{"formula": "Tl3SbS3", "sg": "R3m", "case": "P substituting for S, 1 in 12", "xc": "GGA-PBE", "remark": "doubtful: it includes the strain energy of another functional's geometry", "ΔE_sub [eV]": 2.0}
{"formula": "rhombohedral WS2", "case": "Cl atom occupying a S lattice site (site 1 of 2), substituted fraction x = 1/32", "xc": "r2SCAN+rVV10", "ΔE_sub [eV]": 1.7}
{"formula": "Nb2TaCN2", "sg": "I4mm", "case": "S atom occupying a N lattice site (next to 2 Nb and 4 Ta), substituted fraction x = 1/10", "xc": "optB88-vdW", "remark": "doubtful: it includes the strain energy of another functional's geometry", "ΔE_sub [eV]": 1.9}
{"formula": "TiPtSi", "sg": "Pnma", "case": "In atom occupying a Si lattice site, substituted fraction x = 1/8", "xc": "optB88-vdW", "remark": "doubtful: it includes the strain energy of another functional's geometry", "ΔE_sub [eV]": 2.2}
{"formula": "AcN", "sg": "P63mc", "case": "Ba atom occupying an Ac lattice site, substituted fraction x = 1/18", "xc": "MACE-MPA-0 (machine-learned potential)", "ΔE_sub [eV]": 1.5}
{"formula": "InAl3N4", "sg": "P3m1", "case": "Ge substituting for Al (site 1 of 3), 1 in 12", "xc": "MACE-MPA-0 (machine-learned potential)", "ΔE_sub [eV]": 2.5}
{"formula": "Cd3Hg3Se2Te4", "sg": "P1", "case": "I atom occupying a Se lattice site (site 1 of 2), substituted fraction x = 1/4", "xc": "r²SCAN", "ΔE_sub [eV]": 0.6}
{"formula": "GeSi2O6", "sg": "C2", "case": "Ga atom occupying a Ge lattice site, substituted fraction x = 1/4", "xc": "r²SCAN", "remark": "doubtful: it includes the strain energy of another functional's geometry", "ΔE_sub [eV]": 2.2}
{"formula": "WMoS2Se2", "sg": "P3m1", "case": "Cl atom occupying a S lattice site (next to 3 Mo), biaxial ε_∥ = -1.5% on (0001), doping level 1/8", "xc": "PBE+D3(BJ)", "ΔE_sub [eV]": 1.2}
{"formula": "Ga4AlN5", "sg": "I-4", "case": "Se atom occupying a N lattice site (next to 4 Ga), substituted fraction x = 1/15", "xc": "PBE+D3(BJ)", "remark": "doubtful: it includes the strain energy of another functional's geometry", "ΔE_sub [eV]": 2.8}
{"formula": "In6N5P", "sg": "P3m1", "case": "Zn atom occupying an In lattice site (site 2 of 6), substituted fraction x = 1/24", "xc": "PET-OMat-S (machine-learned potential)", "ΔE_sub [eV]": 0.6}
{"formula": "Mg3Ni20B6", "sg": "Fm-3m", "case": "Pt substituting for Ni (14-fold site), 1 in 20", "xc": "RPBE", "remark": "doubtful: it includes the strain energy of another functional's geometry", "ΔE_sub [eV]": -0.2}
{"formula": "InGaAl2N4", "sg": "P-42m", "case": "Mg atom occupying an In lattice site, substituted fraction x = 1/4", "xc": "GGA-PBE", "ΔE_sub [eV]": -0.3}
{"formula": "hcp Ag", "sg": "P63/mmc", "case": "Zn substituting for Ag, 1 in 36", "xc": "GGA-PBE", "remark": "doubtful: it includes the strain energy of another functional's geometry", "ΔE_sub [eV]": -0.3}
{"formula": "Al3GaN4", "sg": "Pm-3m", "case": "Mg atom occupying a Ga lattice site, substituted fraction x = 1/4", "xc": "DFT-LDA", "remark": "doubtful: it includes the strain energy of another functional's geometry", "ΔE_sub [eV]": -0.2}
{"formula": "α-quartz SiO2", "sg": "P3221", "case": "B atom occupying a Si lattice site, substituted fraction x = 1/9", "xc": "PET-OMat-S (machine-learned potential)", "ΔE_sub [eV]": 4.1}
{"formula": "InGa2AlO6", "sg": "Cm", "case": "Co substituting for Ga (site 1 of 2), 1 in 6", "xc": "GGA-PBEsol", "ΔE_sub [eV]": 3.4}
{"formula": "MgTe", "sg": "Cmc21", "case": "As atom occupying a Te lattice site, biaxial ε_∥ = +1.5% on (10-10), doping level 1/16", "xc": "GGA-PBE", "ΔE_sub [eV]": 2.1}
{"formula": "Sn5Ge11", "sg": "Pmm2", "case": "Ga atom occupying a Sn lattice site (site 1 of 3), substituted fraction x = 1/10", "xc": "r²SCAN", "ΔE_sub [eV]": -0.1}
{"formula": "Li3CaMnN3", "sg": "R-3", "case": "Cu atom occupying a Ca lattice site, substituted fraction x = 1/4", "xc": "GGA-PBEsol", "remark": "doubtful: it includes the strain energy of another functional's geometry", "ΔE_sub [eV]": 4.0}
{"formula": "Ge7Si5", "sg": "P1", "case": "As atom occupying a Ge lattice site (next to 3 Ge and 1 Si), substituted fraction x = 1/21", "xc": "r²SCAN", "ΔE_sub [eV]": 0.7}
{"formula": "PdTeSe", "sg": "P3m1", "case": "Cl atom occupying a Se lattice site, substituted fraction x = 1/9", "xc": "GGA-PBE", "ΔE_sub [eV]": -0.2}
{"formula": "Hf2Zr2CN3", "sg": "R-3m", "case": "Sn atom occupying a Zr lattice site, substituted fraction x = 1/8", "xc": "PET-OMat-S (machine-learned potential)", "ΔE_sub [eV]": 6.1}
{"formula": "Hg4Te3S", "sg": "P-43m", "case": "Cl substituting for Te, 1 in 12", "xc": "PET-OMAD-S+D3(BJ) (machine-learned potential)", "ΔE_sub [eV]": -0.7}